First-principles data

[DFT-PBE] β-Mo2ZrO8, under biaxial strain of -3% in the (010) plane: electron effective mass m* = 1.89 m₀
[TASK] cubic PbCsBr3 (Pm-3m, No. 221): electron effective mass m* = 0.25 m₀
[r²SCAN+D3(BJ)] Mg2GeO4 (P-3m1, No. 164), under uniaxial strain of +0.8% in the [11-20] direction: electron effective mass m* = 0.40 m₀
[WC] Ga2CdZn2GeO8 (Cm, No. 8), under uniaxial strain of -1% in the [010] direction: electron effective mass m* = 0.15 m₀
[PBE+U] cubic TiO2 (Fm-3m, No. 225): electron effective mass m* = 0.86 m₀; vs experimental value: TiO2 (anatase, I41/amd): electron mass 1 m_e (smallest effective mass, slightly oxygen-deficient)
[DFT-PBE] calcium lead fluoride Ca3PbF8 (P4/mmm, No. 123): electron effective mass m* = 1.39 m₀
[DFT-PBEsol] NaLiAs2Se4 (Cm), -1% uniaxial strain along [010] (remark: doubtful): electron effective mass m* = 0.12 m₀
[DFT-PBEsol] indium gallium aluminum nitride In2GaAl3N6 (Cm, No. 8): electron effective mass m* = 0.20 m₀